First-principles data

compound, space group, method, optical transmission window width above the lowest-energy plasmon [eV], photon-energy span of the hyperbolic band [eV], C*ab, CIELAB lightness, a* (redness/greenness), yellowness (b*)
Heusler Co2FeSi, -, r2SCAN, 0.08, 0.00, 9, 82, -9, 0.0
Ac5GeTe4, I4/m, r²SCAN+rVV10, 0.00, 0.00, 8, 52.7, 6, -5
K2Ag2In, Immm, r2SCAN, 0.00, 0.53, 4, 83, -4, -2
Zr4TiN5, I4/m, r2SCAN, 0.00, 0.00, 18, 93, -2, 18